beta1-AlCu3 [Fm-3m, #225], Co_{Al} defect, 1 in 8
functional: r2SCAN meta-GGA
unit cell dimension a: 5.773 Å
average distance from the dopant site to its 8 nearest neighbors: 2.471 Å
volume change per atom: -0.492 %

Pd2SeS3 [P21], (100) surface, 17.3 Å film
functional: MS-PBEl
electron affinity χ: 4.37 eV

CuInSn (1 0 1) surface [P4_2/mmc, #131], 14.6 Å film
functional: HSE12
work function: 4.23 eV

TaPt9Cu2 [P4/mmm], neutral Pt vacancy (site 1 of 4), 24-atom cell
functional: SOGGA
density of electronic states g(E) within roughly 0.4 eV on either side of the Fermi level: 0.891 states/eV per atom

AgAl4Au3La2 [C222, #21]
functional: HSE06 hybrid DFT
density of electronic states g(E) within roughly 0.4 eV on either side of the Fermi level: 0.433 states/eV per atom

6H-CSi, F_{C} defect (site 1 of 3), 1 in 24
functional: HSE06 hybrid DFT
calculated gap between the highest occupied and lowest unoccupied levels: 0.000 eV

AcHO2 [P21], (100) surface, 4.2 Å film
functional: optB86b-vdW
calculated VBM–CBM gap: 2.77 eV

Al2CuPtTi2 (11-20) surface [P-6m2, #187], 6.5 Å film
functional: r2SCAN+SOC
work function: 4.72 eV

B2 RuV, Mo_{Ru} defect, 1 in 16
functional: optB88-vdW
remark: doubtful: it includes the strain energy of another functional's geometry
substitution energy: -0.54 eV

ordered Ba0.5Sr0.5F (11-20) surface [R-3m, #166], 11.0 Å film
functional: r2SCAN meta-GGA
work function: 2.17 eV

Ag6La5Sr (1 0 0) surface [Cmmm, #65], 8.0 Å film
functional: WC
density of electronic states g(E) within roughly 0.2 eV on either side of the Fermi level: 1.060 states/eV per atom

N3NbZr3 (0 0 1) surface [Cmcm, #63], 9.2 Å film
functional: r2SCAN+SOC
work function: 2.97 eV

In4Al3N7 [I-4m2], Pb substituting for In (site 1 of 2), 25% Pb
functional: HSE06 hybrid DFT
remark: doubtful
total spin magnetic moment of the cell: 0.125 Bohr magnetons
max. atomic spin moment m_s: 0.049 Bohr magnetons

In2SSc2 (11-20) surface [R-3m, #166], 7.0 Å film
functional: r2SCAN+SOC
work function: 3.34 eV

ordered Cs0.5Li0.5I [P4/nmm, #129]
functional: HSE06 hybrid DFT
E_f: -1.58 eV per atom

ordered Ta0.5Nb0.5Mo [P4/mmm, #123]
functional: optB88-vdW
density of electronic states g(E) within roughly 0.4 eV on either side of the Fermi level: 0.711 states/eV per atom

Cu2SSe3SiZn (0 1 0) surface [Cm, #8], 11.5 Å film
functional: HSEsol
electron affinity χ: 3.94 eV

Co2Ir5RhZr8 [Cm, #8]
functional: r2SCAN meta-GGA
E_f: -0.76 eV per atom

In5AsSb4 [I-4], (100) surface, 15.2 Å film
functional: r2SCAN+D4
electron affinity χ: 3.59 eV

beta-O5V2 [P2_1/m, #11]
functional: DFT-LDA
reciprocal of the direction-averaged inverse hole effective mass: 2.685 m_e

SbSe2 [C2/m]
functional: r2SCAN meta-GGA
calculated VBM–CBM gap: 0.87 eV

CGe4Sn3 (11-20) surface [P3m1, #156], 6.1 Å film
functional: WC
work function: 4.31 eV

NiPtS4 [P-1, #2]
functional: HISS
density of electronic states g(E) within roughly 0.4 eV on either side of the Fermi level: 0.130 states/eV per atom

Pt9ScSn2 [P4/mmm, #123], neutral Va_{Pt} defect (site 4 of 4), 24-atom cell
functional: DFT (PBEsol)
density of electronic states g(E) within roughly 0.4 eV on either side of the Fermi level: 0.445 states/eV per atom